According to DFT-r2SCAN, the (11-20) surface of LiZrSe2 (P-3m1) (11.0 Å film) has a work function of 4.27 eV.

According to HSE06+D3, a two-dimensional structure of ZrSSe (Pmn2_1) (5 monolayers) (remark: doubtful) has an electron affinity of 5.05 eV.

At the HSE12+SOC level, the CaLa2Ir (11-20) surface (R-3m) (slab thickness = 4.1 Å) shows a density of states within about 0.2 eV of the Fermi level of 0.834 states/eV per atom.

At the DFT-r2SCAN level, Ti8Cd2CuAg (Pmm2) (remark: doubtful: the cell and its end members may not have kept one structure) shows an energy of mixing from Ti4CdAg and Ti4CdCu in the Pmmn structure of 5.130 meV/atom.